Computed values

| formula | case | method | remark | result |
|---|---|---|---|---|
| interstitial boron at the coincidence interface of NiAl(110) and wurtzite AlN(000-1) with N termination | 0.93 nm² of interface per solute atom, surface cell ratio 8:11, relative rotation 12.4°, residual AlN strain 3.7% / -2.7% | GGA-PBEsol | not checked against measurements; an idealized interface, with no sites tried inside the AlN | segregation energy from an interstitial site in bulk NiAl (negative if bound) (most stable site) -2.78 eV |
| S at the asymmetric 52.2° grain boundary (3 -4 0)/(2 -11 10) (Σ75) in CsCl-type NiAl | lowest arrangement found, 3.25 solute atoms per nm² | GGA-PBEsol | not checked against measurements; the solute changed the boundary's structure; counted from an added atom in the bulk, though it's lower there on a host's site | segregation energy from an interstitial site in bulk NiAl (negative if bound) (mean per solute atom) -4.30 eV |